Computed values

According to r²SCAN, sigma-5 (310)[001] symmetric tilt grain boundary in fcc Cu with Sb impurity (substituting for Cu 2.1 Å from the boundary plane, one solute atom per 0.81 nm²) (remark: this method missed its lab check) has a segregation energy ΔE_seg from a bulk Cu substitutional site (negative if bound) of -0.38 eV.